DFT results

| crystal | system | method | remark | result |
|---|---|---|---|---|
| gas-phase reaction MoCl(OH)4 → Mo(OH)4 + Cl | - | a collision-limit estimate on PBE0-D3(BJ) | not checked against measurements | log10 of an upper bound on the high-pressure rate constant in s⁻¹ (200 °C) -17.6; log10 of an upper bound on the high-pressure rate constant in s⁻¹ (300 °C) -11.5; log10 of an upper bound on the high-pressure rate constant in s⁻¹ (400 °C) -7.2 |
| interstitial O in amorphous In-Ga-Zn oxide (In:Ga:Zn = 5:1:6) | charge -2, as an oxide ion, with O bonded to Ga at 1.92 Å, Zn at 1.98 Å, In at 2.16 Å | r²SCAN | a learned potential made the glass | highest harmonic wavenumber of the defect's atoms, with the host held 541 cm-1; Bader charge of that O -1.30 e |
| interstitial Cd in amorphous Al2O3 | averaged over cells with only the lowest-energy site of each counted | r²SCAN | not checked against measurements; a learned potential made the glass | transition level above valence band (+2/0) 2.63 eV |
| amorphous multicomponent oxide with In, Ga and Zn cations in a mole ratio of 5:1:3 | O atom (neighbours Ga at 1.84 Å (which has 4 O), In at 2.19 Å (6 O), In at 2.28 Å (6 O), Zn at 2.35 Å (5 O); 2.68 Å from the defect) at an O vacancy (charge +2; the missing O was bonded to 2 In and 1 Zn; nearest metals Zn at 2.2 Å, In at 2.3 Å, In at 2.7 Å, Zn at 3.2 Å and In at 3.3 Å) | r²SCAN ΔSCF | not checked against measurements; a learned potential made the glass; without the cell's charged background, about 0.2 eV higher per unit of positive charge | core-level O 1s binding-energy shift (relative to its element's mean in the defect-free film) 0.40 eV |